Computed values

HfO2 in Pca2_1, pair made of titanium on the hafnium site and silicon on the hafnium site, charge 0, C1 symmetry / HSE06 at r2SCAN's lattice / interatomic distance d_Si–O from the defect Si, averaged over 3 adjacent O atoms 1.736 angstrom
α-Al2O3 in R-3c, pair made of silicon on the aluminum site and silicon on the aluminum site, charge -2, C3 symmetry / PBEsol at r2SCAN's lattice / interatomic distance d_Si–O from the defect Si, averaged over 3 adjacent O atoms 1.645 angstrom
monoclinic ZrO2 in P2_1/c, pair made of silicon on the zirconium site and hafnium on the zirconium site, charge -1, C1 symmetry / HSE06 at r2SCAN's lattice / interatomic distance d_Si–O from the defect Si, averaged over 3 adjacent O atoms 1.668 angstrom
cubic Y2O3 in Ia-3, pair made of silicon on the yttrium site and hafnium on the yttrium site, charge 0, C1 symmetry / RPBE at r2SCAN's lattice / interatomic distance d_Si–O from the defect Si, averaged over 3 adjacent O atoms 1.716 angstrom